First-principles data

When scandium(III) sulfide (space group Fddd) is calculated with DFT (r2SCAN), the electronic part of the relative permittivity (ε_el) is 7.12, the vibrational part of the static dielectric constant is 12.5, the optical refractive index is 2.67, the n_max − n_min is 0.036, the sub-gap reflectivity R is 0.207 and the high-frequency polarizability α_∞ is 17.1 Å³ per formula unit.
We ran r2SCAN+U and HSE06 on NdTiO3 (space group Pnma) and found that its electronic part of the relative permittivity (ε_el) is 4.97, its vibrational part of the static dielectric constant is 14.3, its optical refractive index is 2.23, its n_max − n_min is 0.044, its sub-gap reflectivity R is 0.145 and its high-frequency polarizability α_∞ is 8.40 Å³ per formula unit.
We ran hybrid DFT (HSE06) on CaO9Sr2Ti3 (space group P4/mmm) and found that its electronic part of the relative permittivity (ε_el) is 5.05, its optical refractive index is 2.25, its n_max − n_min is 0.000, its sub-gap reflectivity R is 0.147 and its high-frequency polarizability α_∞ is 24.2 Å³ per formula unit.
We ran hybrid DFT (HSE06) on CBBF (space group R32) and found that its electronic part of the relative permittivity (ε_el) is 2.20, its optical refractive index is 1.48, its n_max − n_min is 0.060, its sub-gap reflectivity R is 0.038 and its high-frequency polarizability α_∞ is 8.37 Å³ per formula unit. Experimentally, CsBe2(BO3)F2 (R32) has a size of the birefringence of 0.058 (at 1014 nm).
When HgRb2SnTe4 (space group I-42m) is calculated with r2SCAN and r2SCAN+rVV10, the electronic part of the relative permittivity (ε_el) is 7.48, the vibrational part of the static dielectric constant is 3.85, the optical refractive index is 2.74, the n_max − n_min is 0.577, the sub-gap reflectivity R is 0.216 and the high-frequency polarizability α_∞ is 46.8 Å³ per formula unit.
We ran r2SCAN and r2SCAN+rVV10 on C10H8O6Zn (space group C2/c) and found that its electronic part of the relative permittivity (ε_el) is 2.83, its vibrational part of the static dielectric constant is 1.25, its optical refractive index is 1.68, its n_max − n_min is 0.268, its sub-gap reflectivity R is 0.065 and its high-frequency polarizability α_∞ is 22.7 Å³ per formula unit.
When CuCo2(PO4)2 (space group P-1) is calculated with hybrid DFT (HSE06), the electronic part of the relative permittivity (ε_el) is 3.17, the optical refractive index is 1.78, the n_max − n_min is 0.109, the sub-gap reflectivity R is 0.079 and the high-frequency polarizability α_∞ is 14.5 Å³ per formula unit.
When Au2O11Se4 (space group C2/c) is calculated with DFT (r2SCAN), the electronic part of the relative permittivity (ε_el) is 4.30, the vibrational part of the static dielectric constant is 3.04, the optical refractive index is 2.07, the n_max − n_min is 0.362, the sub-gap reflectivity R is 0.122 and the high-frequency polarizability α_∞ is 32.6 Å³ per formula unit.
When Mg5P4Sr (space group P-3m1) is calculated with DFT (r2SCAN), the electronic part of the relative permittivity (ε_el) is 7.34, the vibrational part of the static dielectric constant is 9.66, the optical refractive index is 2.71, the n_max − n_min is 0.075, the sub-gap reflectivity R is 0.212 and the high-frequency polarizability α_∞ is 34.5 Å³ per formula unit.
When mullite-type Mn2O5Pr is calculated with hybrid DFT (HSE06), the electronic part of the relative permittivity (ε_el) is 5.27, the optical refractive index is 2.30, the n_max − n_min is 0.305, the sub-gap reflectivity R is 0.154 and the high-frequency polarizability α_∞ is 13.3 Å³ per formula unit.
We ran DFT (r2SCAN) on Rb2ThMo3O12 (space group C2/c) and found that its electronic part of the relative permittivity (ε_el) is 3.31, its vibrational part of the static dielectric constant is 6.12, its optical refractive index is 1.82, its n_max − n_min is 0.100, its sub-gap reflectivity R is 0.084 and its high-frequency polarizability α_∞ is 30.9 Å³ per formula unit.
We ran hybrid DFT (HSE06) on AgKO (space group I4/mmm) and found that its electronic part of the relative permittivity (ε_el) is 3.34, its optical refractive index is 1.83, its n_max − n_min is 0.195, its sub-gap reflectivity R is 0.086 and its high-frequency polarizability α_∞ is 6.89 Å³ per formula unit.
When GeNa2O5Ti (space group P4/nmm) is calculated with hybrid DFT (HSE06), the electronic part of the relative permittivity (ε_el) is 3.00, the optical refractive index is 1.73, the n_max − n_min is 0.124, the sub-gap reflectivity R is 0.072 and the high-frequency polarizability α_∞ is 10.8 Å³ per formula unit.
When SrBi2O4 (space group I41) is calculated with DFT (r2SCAN), the electronic part of the relative permittivity (ε_el) is 4.56, the vibrational part of the static dielectric constant is 14.1, the optical refractive index is 2.14, the n_max − n_min is 0.001, the sub-gap reflectivity R is 0.131 and the high-frequency polarizability α_∞ is 17.0 Å³ per formula unit.
When F7ThTl3 (space group Cmcm) is calculated with hybrid DFT (HSE06), the electronic part of the relative permittivity (ε_el) is 3.28, the optical refractive index is 1.81, the n_max − n_min is 0.050, the sub-gap reflectivity R is 0.083 and the high-frequency polarizability α_∞ is 20.2 Å³ per formula unit.
We ran hybrid DFT (HSE06) on Sr2MgWO6 (space group Fm-3m) and found that its electronic part of the relative permittivity (ε_el) is 3.87, its optical refractive index is 1.97, its n_max − n_min is 0.000, its sub-gap reflectivity R is 0.106 and its high-frequency polarizability α_∞ is 14.5 Å³ per formula unit.
We ran hybrid DFT (HSE06) on In2IrO6 (space group Pnnm) and found that its electronic part of the relative permittivity (ε_el) is 6.34, its optical refractive index is 2.52, its n_max − n_min is 0.765, its sub-gap reflectivity R is 0.186 and its high-frequency polarizability α_∞ is 18.2 Å³ per formula unit.
When InNbO4 (space group Pnc2) is calculated with DFT (r2SCAN), the electronic part of the relative permittivity (ε_el) is 4.82, the vibrational part of the static dielectric constant is 14.3, the optical refractive index is 2.20, the n_max − n_min is 0.128, the sub-gap reflectivity R is 0.140 and the high-frequency polarizability α_∞ is 9.76 Å³ per formula unit.
We ran DFT (r2SCAN) on Sc2O2S (space group P-3m1) and found that its electronic part of the relative permittivity (ε_el) is 5.82, its vibrational part of the static dielectric constant is 12.1, its optical refractive index is 2.41, its n_max − n_min is 0.008, its sub-gap reflectivity R is 0.171 and its high-frequency polarizability α_∞ is 9.94 Å³ per formula unit.
We ran r2SCAN and HSE06 on Gd2W3O12 (space group Pbcn) and found that its electronic part of the relative permittivity (ε_el) is 2.59, its vibrational part of the static dielectric constant is 3.73, its optical refractive index is 1.61, its n_max − n_min is 0.019, its sub-gap reflectivity R is 0.054 and its high-frequency polarizability α_∞ is 30.7 Å³ per formula unit.
We ran r2SCAN+U and HSE06 on MgO10P2V2 (space group P21/c) and found that its electronic part of the relative permittivity (ε_el) is 3.37, its vibrational part of the static dielectric constant is 5.29, its optical refractive index is 1.84, its n_max − n_min is 0.181, its sub-gap reflectivity R is 0.087 and its high-frequency polarizability α_∞ is 18.0 Å³ per formula unit.
We ran r2SCAN and HSE06 on Eu2H10Mg3 (space group C2/m) (remark: has imaginary modes) and found that its electronic part of the relative permittivity (ε_el) is 4.62, its optical refractive index is 2.15, its n_max − n_min is 0.034, its sub-gap reflectivity R is 0.133, its high-frequency polarizability α_∞ is 21.6 Å³ per formula unit and its largest ω_LO among the polar modes is 1494 cm^-1.
When AsCa (space group P-62m) is calculated with hybrid DFT (HSE06), the electronic part of the relative permittivity (ε_el) is 8.33, the optical refractive index is 2.89, the n_max − n_min is 1.050, the sub-gap reflectivity R is 0.236 and the high-frequency polarizability α_∞ is 8.82 Å³ per formula unit.
We ran r2SCAN and r2SCAN+rVV10 on Ba2Br2O (space group Ibam) and found that its electronic part of the relative permittivity (ε_el) is 3.31, its vibrational part of the static dielectric constant is 5.33, its optical refractive index is 1.82, its n_max − n_min is 0.026, its sub-gap reflectivity R is 0.084 and its high-frequency polarizability α_∞ is 16.1 Å³ per formula unit.